{"compound": "Y2GaSn", "space_group": "P2_1/m, monoclinic", "method": "DFT-r2SCAN", "shear modulus of elasticity [GPa]": 49, "Young's modulus [GPa]": 120}
{"compound": "Ti5Si2C3", "space_group": "R-3m, rhombohedral", "method": "DFT-r2SCAN", "shear modulus of elasticity [GPa]": 142, "Young's modulus [GPa]": 339}
{"compound": "AgCr3O8", "space_group": "C2/m", "method": "r²SCAN+U", "shear modulus of elasticity [GPa]": 29, "Young's modulus [GPa]": 74}
{"compound": "La2PbTe", "space_group": "R-3m, rhombohedral", "method": "r²SCAN+rVV10", "shear modulus of elasticity [GPa]": 28, "Young's modulus [GPa]": 70}